Compound; Space group; Theory; Remark; Result; expt.
Mg9SiSb2N2; P-3m1; the RPA on formation and cohesion (on r2SCAN's orbitals); -; "random-phase-approximation (RPA) formation energy -0.55 eV/atom; cohesive energy E_coh from ACFDT-RPA 2.82 eV/atom"; -
V₂CrB₆; No. 191; the RPA on formation and cohesion (on r2SCAN's orbitals); -; random-phase-approximation (RPA) formation energy -0.59 eV/atom; -
MnP-type PdGe; Pnma; the RPA on formation and cohesion (on r2SCAN's orbitals); -; "random-phase-approximation (RPA) formation energy -0.43 eV/atom; cohesive energy E_coh from ACFDT-RPA 4.15 eV/atom"; -
ThOsTa2O3; Cmme; the RPA on formation and cohesion (on r2SCAN's orbitals); -; random-phase-approximation (RPA) formation energy -2.28 eV/atom; -
LiF; No. 225; the RPA on formation and cohesion (on r2SCAN's orbitals); -; "random-phase-approximation (RPA) formation energy -3.16 eV/atom; cohesive energy E_coh from ACFDT-RPA 4.24 eV/atom"; formation enthalpy -616 kJ/mol (298 K), cohesive energy 852 kJ/mol (atomization energy of the solid, per formula unit)
Zr3Si; I-4; the RPA on formation and cohesion (on r2SCAN's orbitals); from hcp Zr; random-phase-approximation (RPA) formation energy -0.56 eV/atom; Zr3Si (P42/n): formation enthalpy -52 kcal/mol, or -0.564 eV/atom (single crystal, 298.15 K)
Ti₂NiB₃; No. 166; the RPA on formation and cohesion (on r2SCAN's orbitals); from hcp Ti; random-phase-approximation (RPA) formation energy -0.74 eV/atom; -
Y₄Rh₇Ge₆; No. 229; the RPA on formation and cohesion (on r2SCAN's orbitals); -; "random-phase-approximation (RPA) formation energy -1.02 eV/atom; cohesive energy E_coh from ACFDT-RPA 5.72 eV/atom"; -